| crystal | space group | theory | remark | result | experimental value |
|---|---|---|---|---|---|
| RuB2-type OsB2 | - | MS2 | - | isotropic shear modulus 186 GPa; isotropic Young's modulus 472 GPa; isotropic Poisson's ratio 0.266; elastic constant C11 594 GPa; elastic constant C12 187 GPa; elastic constant C13 130 GPa | Young's modulus 410 GPa |
| RuO2 | #205 | PBE0 | in its own antiferromagnetic order | net magnetic moment 0.0 μB/atom | - |